Simulation summary

[rVV10] C5H4P2O3Te2 [P-1] (remark: doubtful): hole mass (harmonic mean over directions) = 1.248 m_e